Compound	Space group	Functional	Remark	Result
plumbic iodide	R-3m, No. 166	rev-vdW-DF2	-	magnetic moment 0.0 Bohr magnetons per atom
Ba₂Cu₂I	P-6m2, No. 187	r2SCAN+rVV10	-	D_calc 5.50 g/cm3; energy above the lowest-energy combination of other phases -36 meV per atom; energy of cohesion 3.51 eV atom⁻¹; electronic DOS g(E_F) 0.74 per eV per atom
HfTaAlC	P-6m2, No. 187	DFT-r2SCAN	-	V/N 15 Å3/atom
K₂Pb₂S₃	I2₁3, No. 199	DFT-PBEsol	-	D_calc 4.60 g/cm3
Li₄MoB₄	P-3m1, No. 164	linear response in PBEsol	-	EPC constant λ 0.43
titanium(IV) oxybromide	Imm2, No. 44	r2SCAN+rVV10	-	magnetic moment 0.0 Bohr magnetons per atom
AgScS₂	R-3m, No. 166	DFT-r2SCAN	without LO-TO splitting	top zone-centre optical mode 303 cm^-1
HfBeB	P-6m2	r2SCAN+rVV10	-	magnetic moment 0.0 Bohr magnetons per atom